DFT results

Q: What does WC give for MgCdS2 [P3m1] (at 2 GPa)?
A: The computed E$_g$ is 2.05 eV.

Q: What does SevenNet-l3i5 (machine-learned potential) give for ZnGa2PbO6 [P-6m2]?
A: The lowest ω$_{opt}$(Γ) (< 0 if imaginary) is -163.8 cm⁻¹.